According to DFT-HSE06, MgZn$_{5}$SeTe$_{5}$ (space group P3m1) has a computed minimum direct band gap of 2.255 eV and a harmonic average of the effective mass of holes over crystal directions of 0.301 m0. At the DD-r²SCANH level, C2H10N2O5 (space group P21212) shows a computed minimum direct band gap of 7.753 eV. According to GW (G₀W₀@PBEsol), RbHg$_{2}$GaTe$_{4}$ (space group I222) has a computed minimum direct band gap of 1.938 eV. At the DFT-HSE06 level, Au$_{2}$GaAsSe$_{4}$ (space group I$\bar{4}$) shows a computed minimum direct band gap of 1.353 eV and a median ħω of optical transitions of 3.367 eV. At the DFT-PBEsol level, Zn$_{7}$S$_{3}$Se$_{4}$ (space group Imm2) (+1% biaxial strain in the (001) plane, other dimensions held) shows a computed minimum direct band gap of 1.288 eV. According to v2-sregTM, Ba2LaTaO6 (space group R-3) (-1.5% biaxial strain in the (11-20) plane, other dimensions held) (remark: doubtful: the cells may differ in a second way, such as a distortion that only some of them made, so their differences needn't come from the stated change) has a computed minimum direct band gap of 3.928 eV. According to HSE06+D3, C$_{6}$Br$_{4}$O$_{6}$Ru$_{2}$ (space group C2/m) (+2.4% shear strain between [100] and [010]) has a computed minimum direct band gap of 3.587 eV, an E$_{strained}$ − E$_{unstrained}$ of 0.176 meV atom⁻¹ and a shear component of the stress tensor of 0.109 GPa. According to DFT-PBEsol, NaAl$_{2}$S$_{3}$I (space group Cm) (on the lattice of AgAl2S3I) has a computed minimum direct band gap of 2.126 eV. According to DFT-HSE06, Y$_{2}$WO$_{6}$ (space group C2/m) has a computed minimum direct band gap of 3.414 eV. According to HSE06@PBE, Sn5Ge3O8 (space group P4mm) (-0.75% biaxial strain in the (001) plane) has a computed minimum direct band gap of 1.327 eV. According to PBE0, ZnSrBaP2 (space group No. 36) has a computed minimum direct band gap of 2.072 eV. At the DFT-PBEsol level, Pb$_{3}$SnHgS$_{5}$ (space group R3m) shows a computed minimum direct band gap of 0.297 eV. According to GW (G₀W₀@r²SCAN), ordered Mg$_{0.4}$Hg$_{0.6}$S$_{0.2}$Se$_{0.8}$ (space group R3m) has a computed minimum direct band gap of 0.545 eV. At the DD-RSH-CAM level, Bi2S2ICl (space group P3m1) shows a computed minimum direct band gap of 2.092 eV. According to HSE06+D3, CdBi$_{2}$S$_{4}$ (space group R$\bar{3}$m) (+0.75% uniaxial strain along [1-100]) has a computed minimum direct band gap of 1.661 eV, an E$_{strained}$ − E$_{unstrained}$ of 0.250 meV atom⁻¹ and a σ$_{uniaxial}$ (tensile > 0) of 0.576 GPa. At the HSE06@PBE level, Cs$_{3}$Cl$_{2}$Br (space group P$\bar{6}$m2) (+0.8% uniaxial strain along [0001]) shows a computed minimum direct band gap of 5.666 eV.